{"formula": "one Ru atom on free-standing pristine monolayer 1H-TaS2", "xc": "RPBE on rev-vdW-DF2 geometries", "remark": "the same calculation in r2SCAN+rVV10 missed its lab check", "binding energy at the global-minimum site with respect to the free atom, positive if bound [eV]": 4.89, "saddle-point energy for permeation relative to the free atom [eV]": -1.86}
{"formula": "free-standing monolayer 1T-PtSe2 with one Pt vacancy and one adsorbed Bi atom", "xc": "HSE06+rVV10 on r2SCAN+rVV10 geometries", "remark": "the same calculation in r2SCAN+rVV10 missed its lab check; a much deeper state that heals the lattice may be missing", "binding energy at the global-minimum site with respect to the free atom, positive if bound [eV]": 3.79, "energy at the most stable site relative to an adatom on the pristine sheet [eV]": -2.76}
{"formula": "one Pb atom on free-standing pristine monolayer 1H-MoS2", "xc": "r2SCAN+rVV10", "remark": "this method missed its lab check", "binding energy at the global-minimum site with respect to the free atom, positive if bound [eV]": 1.11, "saddle-point energy for permeation relative to the free atom [eV]": 6.00, "energy at the most stable site relative to bulk Pb [eV]": 1.99, "energy relative to bulk Pb at the transition state for passing through [eV]": 9.10}
{"formula": "one Ir atom on free-standing monolayer 1H-WSe2 with O in place of one Se of the upper face", "xc": "RPBE on r2SCAN+rVV10 geometries", "remark": "the same calculation in r2SCAN+rVV10 missed its lab check", "binding energy at the global-minimum site with respect to the free atom, positive if bound [eV]": 1.91, "energy at the most stable site relative to an adatom on the pristine sheet [eV]": -0.07}
{"formula": "one Cd atom on free-standing pristine monolayer 1H-WSe2", "xc": "HSE06+rVV10 on r2SCAN+rVV10 geometries", "remark": "the same calculation in r2SCAN+rVV10 missed its lab check", "binding energy at the global-minimum site with respect to the free atom, positive if bound [eV]": 0.24, "saddle-point energy for permeation relative to the free atom [eV]": 5.50}
{"formula": "cubic Cu", "sg": "Fm-3m, no. 225", "case": "substitutional Ta-Cl pair (both on Cu sites), 108-site supercell, 4.01 Å apart, on lattice sites 3.57 Å apart, sharing no host neighbours", "xc": "r²SCAN", "remark": "this method missed its lab check on indium's pairs in Cu and Ag; the interaction reaches far, so further shells and periodic images may matter", "binding energy (positive for attraction) [eV]": -0.147}
{"formula": "individual Y atom on a free-standing 1H-TaS2 membrane with a single-atom Ta vacancy", "xc": "rev-vdW-DF2", "remark": "the same calculation in r2SCAN+rVV10 missed its lab check", "binding energy at the global-minimum site with respect to the free atom, positive if bound [eV]": 9.75, "saddle-point energy for permeation relative to the free atom [eV]": -7.91, "energy at the most stable site relative to bulk Y [eV]": -5.52, "energy relative to bulk Y at the transition state for passing through [eV]": -3.68, "energy at the most stable site relative to an adatom on the pristine sheet [eV]": -3.09, "energy difference between the penetration transition state and an adatom on the pristine sheet, positive if the transition state is higher [eV]": -1.25}
{"formula": "one Ni adatom on a free-standing one-layer h-BN sheet with a single B vacancy whose 3 rim atoms are O in place of the host atoms", "xc": "HSE06+rVV10 on r2SCAN+rVV10 geometries", "remark": "the same calculation in r2SCAN+rVV10 missed its lab check", "binding energy at the global-minimum site with respect to the free atom, positive if bound [eV]": 0.52, "energy at the most stable site relative to an adatom on the pristine sheet [eV]": -0.28}
{"formula": "single Ni adatom on free-standing pristine monolayer 1H-MoS2 under 2% biaxial tensile strain", "xc": "r2SCAN+rVV10", "remark": "this method missed its lab check", "binding energy at the global-minimum site with respect to the free atom, positive if bound [eV]": 3.35, "saddle-point energy for permeation relative to the free atom [eV]": -0.62, "energy at the most stable site relative to bulk Ni [eV]": 1.49, "energy relative to bulk Ni at the transition state for passing through [eV]": 4.22}
{"formula": "single Ta atom on bicrystalline freestanding monolayer h-BN, 21.8° tilt boundary, 5-7 ring structure with N-N bonds", "xc": "HSE06+rVV10 on r2SCAN+rVV10 geometries", "remark": "the same calculation in r2SCAN+rVV10 missed its lab check", "binding energy at the global-minimum site with respect to the free atom, positive if bound [eV]": 4.41, "saddle-point energy for permeation relative to the free atom [eV]": 0.19, "energy at the most stable site relative to an adatom on the pristine sheet [eV]": -3.73, "energy difference between the penetration transition state and an adatom on the pristine sheet, positive if the transition state is higher [eV]": 0.87}
{"formula": "single V atom on freestanding pristine monolayer 1T-PtS2", "xc": "rev-vdW-DF2 on r2SCAN+rVV10 geometries", "remark": "the same calculation in r2SCAN+rVV10 missed its lab check", "binding energy at the global-minimum site with respect to the free atom, positive if bound [eV]": 5.06, "saddle-point energy for permeation relative to the free atom [eV]": -3.36}
{"formula": "one Ta atom on free-standing monolayer 1T-HfS2 with one S vacancy in the upper face", "xc": "r2SCAN+rVV10", "remark": "this method missed its lab check", "binding energy at the global-minimum site with respect to the free atom, positive if bound [eV]": 5.88, "saddle-point energy for permeation relative to the free atom [eV]": -3.09, "energy at the most stable site relative to bulk Ta [eV]": 2.43, "energy relative to bulk Ta at the transition state for passing through [eV]": 5.22, "energy at the most stable site relative to an adatom on the pristine sheet [eV]": -0.71, "energy difference between the penetration transition state and an adatom on the pristine sheet, positive if the transition state is higher [eV]": 2.08}
{"formula": "one Pd atom on suspended single-layer 1H-MoTe2 with two vertically aligned Te vacancies, one per face", "xc": "HSE06+rVV10 on r2SCAN+rVV10 geometries", "remark": "the same calculation in r2SCAN+rVV10 missed its lab check", "binding energy at the global-minimum site with respect to the free atom, positive if bound [eV]": 3.87, "saddle-point energy for permeation relative to the free atom [eV]": -2.94, "energy at the most stable site relative to an adatom on the pristine sheet [eV]": -1.36, "energy difference between the penetration transition state and an adatom on the pristine sheet, positive if the transition state is higher [eV]": -0.43}
{"formula": "single Na adatom on a free-standing pristine InSe monolayer", "xc": "HSE06+rVV10 on r2SCAN+rVV10 geometries", "remark": "the same calculation in r2SCAN+rVV10 missed its lab check; may not be converged", "binding energy at the global-minimum site with respect to the free atom, positive if bound [eV]": 1.19, "saddle-point energy for permeation relative to the free atom [eV]": 1.20}
{"formula": "Cs adatom on free-standing graphene with a 21.8° tilt grain boundary of pentagon-heptagon pairs", "xc": "HSE06+rVV10 on r2SCAN+rVV10 geometries", "remark": "the same calculation in r2SCAN+rVV10 missed its lab check", "binding energy at the global-minimum site with respect to the free atom, positive if bound [eV]": 2.17, "saddle-point energy for permeation relative to the free atom [eV]": 14.49, "energy at the most stable site relative to an adatom on the pristine sheet [eV]": -0.52, "energy difference between the penetration transition state and an adatom on the pristine sheet, positive if the transition state is higher [eV]": 16.14}
{"formula": "one V atom on free-standing monolayer 1H-WS2 with one W vacancy", "xc": "r2SCAN+rVV10", "remark": "this method missed its lab check", "binding energy at the global-minimum site with respect to the free atom, positive if bound [eV]": 11.83, "saddle-point energy for permeation relative to the free atom [eV]": -5.78, "energy at the most stable site relative to bulk V [eV]": -6.91, "energy relative to bulk V at the transition state for passing through [eV]": -0.87, "energy at the most stable site relative to an adatom on the pristine sheet [eV]": -9.88, "energy difference between the penetration transition state and an adatom on the pristine sheet, positive if the transition state is higher [eV]": -3.84}
{"formula": "one Pd atom on free-standing pristine monolayer InSe", "xc": "HSE06+rVV10 on r2SCAN+rVV10 geometries", "remark": "the same calculation in r2SCAN+rVV10 missed its lab check", "binding energy at the global-minimum site with respect to the free atom, positive if bound [eV]": 3.71, "saddle-point energy for permeation relative to the free atom [eV]": -2.40}
{"formula": "one Pd atom on suspended single-layer 1H-TaS2 with two vertically aligned S vacancies, one per face", "xc": "r2SCAN+rVV10 on rev-vdW-DF2 geometries", "remark": "this method missed its lab check; noisy, as this method makes the sheet falsely magnetic", "binding energy at the global-minimum site with respect to the free atom, positive if bound [eV]": 5.18, "saddle-point energy for permeation relative to the free atom [eV]": -3.91, "energy at the most stable site relative to an adatom on the pristine sheet [eV]": -2.04, "energy difference between the penetration transition state and an adatom on the pristine sheet, positive if the transition state is higher [eV]": -0.76}
{"formula": "single Ta atom on freestanding pristine monolayer MoS2 in the 1H phase", "xc": "rev-vdW-DF2 on r2SCAN+rVV10 geometries", "remark": "the same calculation in r2SCAN+rVV10 missed its lab check; a lower state that displaces an atom of the sheet isn't counted", "binding energy at the global-minimum site with respect to the free atom, positive if bound [eV]": 3.41}
{"formula": "single Co atom on freestanding InSe monolayer with one Se vacancy in the top Se layer", "xc": "RPBE on r2SCAN+rVV10 geometries", "remark": "the same calculation in r2SCAN+rVV10 missed its lab check", "binding energy at the global-minimum site with respect to the free atom, positive if bound [eV]": 3.70, "saddle-point energy for permeation relative to the free atom [eV]": -1.70}
{"formula": "one Zn atom on free-standing monolayer 1H-MoS2 with two neighbouring empty S columns", "xc": "HSE06+rVV10 on r2SCAN+rVV10 geometries", "remark": "the same calculation in r2SCAN+rVV10 missed its lab check", "binding energy at the global-minimum site with respect to the free atom, positive if bound [eV]": 1.64, "saddle-point energy for permeation relative to the free atom [eV]": 0.17, "energy at the most stable site relative to an adatom on the pristine sheet [eV]": -1.43, "energy difference between the penetration transition state and an adatom on the pristine sheet, positive if the transition state is higher [eV]": 0.38}
{"formula": "single Ir atom on suspended h-BN monolayer with a tetravacancy centred on one N whose 6 edge atoms are each terminated by one H", "xc": "RPBE on r2SCAN+rVV10 geometries", "remark": "the same calculation in r2SCAN+rVV10 missed its lab check; a lower state that displaces an atom of the sheet isn't counted", "binding energy at the global-minimum site with respect to the free atom, positive if bound [eV]": 0.69, "energy at the most stable site relative to an adatom on the pristine sheet [eV]": -0.45}
{"formula": "single N atom on a pristine freestanding hexagonal SiO2 bilayer", "xc": "rev-vdW-DF2 on r2SCAN+rVV10 geometries", "remark": "barely checked against measurements; a lower state that displaces an atom of the sheet isn't counted", "E_ads at the preferred site (vs. isolated atom, > 0 if bound) [eV]": 0.22, "energy relative to ½ N2 (at its deepest site) [eV]": 4.90}
{"formula": "single Sc adatom on a free-standing pristine GaS monolayer", "xc": "rev-vdW-DF2 on r2SCAN+rVV10 geometries", "remark": "the same calculation in r2SCAN+rVV10 missed its lab check; a lower state that displaces an atom of the sheet isn't counted", "binding energy at the global-minimum site with respect to the free atom, positive if bound [eV]": 2.68}
{"formula": "single Cu atom on freestanding monolayer 1H-MoSe2 with one Mo and its six coordinating Se atoms removed", "xc": "HSE06+rVV10 on r2SCAN+rVV10 geometries", "remark": "the same calculation in r2SCAN+rVV10 missed its lab check; the empty opening is metastable", "binding energy at the global-minimum site with respect to the free atom, positive if bound [eV]": 3.69, "energy at the most stable site relative to an adatom on the pristine sheet [eV]": -2.43}
{"formula": "one Sn atom on free-standing monolayer 1T-PtSe2 with one Se vacancy in the upper face", "xc": "RPBE on r2SCAN+rVV10 geometries", "remark": "the same calculation in r2SCAN+rVV10 missed its lab check; may not be converged", "binding energy at the global-minimum site with respect to the free atom, positive if bound [eV]": 2.94, "saddle-point energy for permeation relative to the free atom [eV]": -1.15, "energy at the most stable site relative to an adatom on the pristine sheet [eV]": -1.87, "energy difference between the penetration transition state and an adatom on the pristine sheet, positive if the transition state is higher [eV]": -0.08}
{"formula": "single V atom on free-standing graphene with a divacancy whose rim is decorated with one H on each of its 4 atoms", "xc": "RPBE on r2SCAN+rVV10 geometries", "remark": "the same calculation in r2SCAN+rVV10 missed its lab check", "binding energy at the global-minimum site with respect to the free atom, positive if bound [eV]": 1.80, "saddle-point energy for permeation relative to the free atom [eV]": -0.89, "energy at the most stable site relative to an adatom on the pristine sheet [eV]": -1.15, "energy difference between the penetration transition state and an adatom on the pristine sheet, positive if the transition state is higher [eV]": -0.23}
{"formula": "one Cs atom on free-standing monolayer h-BN with a four-atom hole (one N and its three neighbours)", "xc": "rev-vdW-DF2 on r2SCAN+rVV10 geometries", "remark": "the same calculation in r2SCAN+rVV10 missed its lab check", "binding energy at the global-minimum site with respect to the free atom, positive if bound [eV]": 3.69, "saddle-point energy for permeation relative to the free atom [eV]": -1.99, "energy at the most stable site relative to an adatom on the pristine sheet [eV]": -3.39, "energy difference between the penetration transition state and an adatom on the pristine sheet, positive if the transition state is higher [eV]": -1.69}
{"formula": "one Ag atom on suspended single-layer 1H-MoS2 with two vertically aligned S vacancies, one per face", "xc": "HSE06+rVV10 on r2SCAN+rVV10 geometries", "remark": "the same calculation in r2SCAN+rVV10 missed its lab check", "binding energy at the global-minimum site with respect to the free atom, positive if bound [eV]": 2.60, "saddle-point energy for permeation relative to the free atom [eV]": 1.40, "energy at the most stable site relative to an adatom on the pristine sheet [eV]": -1.88, "energy difference between the penetration transition state and an adatom on the pristine sheet, positive if the transition state is higher [eV]": 2.12}
{"formula": "one In atom on free-standing pristine monolayer 1H-MoTe2", "xc": "RPBE on r2SCAN+rVV10 geometries", "remark": "the same calculation in r2SCAN+rVV10 missed its lab check", "binding energy at the global-minimum site with respect to the free atom, positive if bound [eV]": 0.60, "saddle-point energy for permeation relative to the free atom [eV]": 2.74}
{"formula": "one Au atom on free-standing monolayer 1H-MoS2 with one S vacancy in the top face, under 2% biaxial tensile strain", "xc": "HSE06+rVV10 on r2SCAN+rVV10 geometries", "remark": "the same calculation in r2SCAN+rVV10 missed its lab check", "binding energy at the global-minimum site with respect to the free atom, positive if bound [eV]": 3.55, "saddle-point energy for permeation relative to the free atom [eV]": 1.49, "energy at the most stable site relative to an adatom on the pristine sheet [eV]": -2.74, "energy difference between the penetration transition state and an adatom on the pristine sheet, positive if the transition state is higher [eV]": 2.30}
{"formula": "one Ni atom on suspended single-layer 1H-WS2 with two vertically aligned S vacancies, one per face", "xc": "HSE06+rVV10 on r2SCAN+rVV10 geometries", "remark": "the same calculation in r2SCAN+rVV10 missed its lab check", "binding energy at the global-minimum site with respect to the free atom, positive if bound [eV]": 3.26, "saddle-point energy for permeation relative to the free atom [eV]": -0.20, "energy at the most stable site relative to an adatom on the pristine sheet [eV]": -1.18, "energy difference between the penetration transition state and an adatom on the pristine sheet, positive if the transition state is higher [eV]": 1.88}